Task: estimate the DFT (PBEsol) result for AuCuCs2C4 [P4/mmm].
Answer: formation energy per atom 0.31 eV per atom

Q: What does DFT (PBEsol) give for Pb4Sn4Se2Te3S3 [Pm]?
A: The formation energy per atom is -0.39 eV per atom.

Q: What does PET-OMat-S (machine-learned potential) give for Ga4Pd3AuSr2 [P-4m2]?
A: The formation energy per atom is -0.68 eV per atom.

Task: estimate the hybrid DFT (HSE06) result for Sn3ZrS7Te [P3m1] (remark: doubtful: it includes the strain energy of another functional's geometry).
Answer: formation energy per atom -0.66 eV per atom

Q: What does DFT-LDA give for NiIrFeV [Pmmm] (remark: doubtful: it includes the strain energy of another functional's geometry)?
A: The formation energy per atom is -0.33 eV per atom.

Q: What does optB88-vdW give for W4Te5S3 [Cm] (remark: doubtful: it includes the strain energy of another functional's geometry)?
A: The formation energy per atom is -0.37 eV per atom.

Q: What does DFT (PBEsol) give for CuCo3CaB [P6/mmm]?
A: The formation energy per atom is -0.11 eV per atom.

Task: estimate the DFT (r2SCAN) result for Lu4SiGeS2 [Cmmm].
Answer: formation energy per atom -1.56 eV per atom

Q: What does RPA@r²SCAN give for Nb2Hf2B3 [C2/m]?
A: The formation energy per atom is -0.44 eV per atom.

Q: What does mBEEF give for BiZnSbO [P4/nmm] (remark: doubtful: it includes the strain energy of another functional's geometry)?
A: The formation energy per atom is -0.44 eV per atom.

Task: estimate the optB88-vdW result for Mo3S5Te [P3m1] (remark: doubtful: it includes the strain energy of another functional's geometry).
Answer: formation energy per atom -0.71 eV per atom

Q: What does DFT (r2SCAN) give for SnCaS2 [P4/nmm] (P21/m starting geometry)?
A: The formation energy per atom is -1.41 eV per atom.

Q: What does DFT-LDA give for Hf2TaS5Te [P3m1] (remark: doubtful: it includes the strain energy of another functional's geometry)?
A: The formation energy per atom is -1.33 eV per atom.

Task: estimate the DFT-LDA result for Cu3NiCo2 [P3m1] (remark: doubtful: it includes the strain energy of another functional's geometry).
Answer: formation energy per atom 0.10 eV per atom

Task: estimate the SevenNet-0 (machine-learned potential) result for NiCoPt [P3m1].
Answer: formation energy per atom 0.10 eV per atom

Task: estimate the hybrid DFT (HSE06) result for ZrHfPb2O6 [P4/mmm] (remark: doubtful: it includes the strain energy of another functional's geometry).
Answer: formation energy per atom -2.58 eV per atom

Q: What does DFT (PBEsol) give for Al2CoIr2 [I4/mmm]?
A: The formation energy per atom is -0.34 eV per atom.

Task: estimate the DFT (r2SCAN) result for AlMn3Ta2 [Cmmm] (remark: doubtful: the run may have ended in a false, metastable or unconverged electronic or spin state).
Answer: formation energy per atom -0.11 eV per atom

Q: What does DFT (PBEsol) give for Cd3Cu3TeS3Se2 [Cm]?
A: The formation energy per atom is -0.31 eV per atom.

Q: What does DFT (PBEsol) give for Na6PNbS8 [P-4m2]?
A: The formation energy per atom is -0.95 eV per atom.

Task: estimate the PET-OMat-S (machine-learned potential) result for AsSbSTe2 [Cm] (remark: doubtful: it relaxed to a cell whose proportions differ from the given one's by over 8%).
Answer: formation energy per atom 0.06 eV per atom

Q: What does DFT (PBEsol) give for SnAg2Se3 [Cmc2_1]?
A: The formation energy per atom is -0.19 eV per atom.

In the lab, ZrSe2O6 (phase not stated) shows a formation enthalpy of -1609.5 kJ/mol (298.15 K, HF solution calorimetry).
Q: What does r²SCAN+D3(BJ) give for ZrSe2O6 [P-3m1]?
A: The formation energy per atom is -1.80 eV per atom.

Q: What does rev-vdW-DF2 give for Hf4O4TeS3 [Pmm2]?
A: The formation energy per atom is -2.57 eV per atom.